Simulation summary

When a H–vacancy defect pair (H<sub>i</sub>–V<sub>O</sub>) in m-HfO<sub>2</sub> (O site, CN = 4 (Hf), d<sub>avg</sub> = 2.20 Å, M = 0 μB (q = -1), 1 μB (q = -2)) is calculated with r2SCAN (remark: from an extrapolated curve; such values missed their lab check), the relaxation energy in charge state -2, from the equilibrium geometry of charge state -1 is 0.62 eV and the Huang–Rhys factor S for relaxation in charge state -2 from the geometry of charge state -1 is 16.